Calculations on CoCu3 intermetallic (Cmmm) (uniaxial strain ε = +3% along [100]) with DFT-PBE yield a density of states within about 0.2 eV of the Fermi energy of 0.683 states/eV per atom, a mean Fermi velocity ⟨vF⟩ of 3.386 10⁵ m/s, a spin polarization near the Fermi level of -50.53 % and a largest local magnetic moment (spin contribution) of 1.347 Bohr magnetons.
With PET-OMAD-S (machine-learned potential), we obtain for Sc5N4P (C2/m) (uniaxial strain ε = -1% along [010]) a V/N of 12 Å³/atom.
With DFT-PBEsol, we obtain for Sn2HfTiO6 (Amm2) an a-axis length of 7.823 angstrom, a lattice parameter b of 5.735 angstrom, a lattice parameter c of 5.927 angstrom, a ρ_calc of 6.991 g/cm^3, a mean nearest-neighbour (NN) spacing of 1.969 angstrom and a smallest first-neighbour distance of oxygen of 1.825 angstrom.
Calculations on Ba3Al2Pb2 (Immm) with MS2 (remark: doubtful: it includes the strain energy of another functional's geometry) yield a ΔEf of -0.5 eV atom⁻¹.